| Formula | Case | Method | Remark | Absolute value of the vacuum-level discontinuity across the film [eV] |
|---|---|---|---|---|
| freestanding Hf0.5Zr0.5O2 membrane with (001) faces and 6 cation layers, derived from the monoclinic P21/c polymorph | Hf and Zr on alternating planes, each surface covered with 2 HF per 27 Å² cell | LDA on r2SCAN+rVV10 geometries | not checked against measurements; sensitive to the arrangement of H | 0.45 |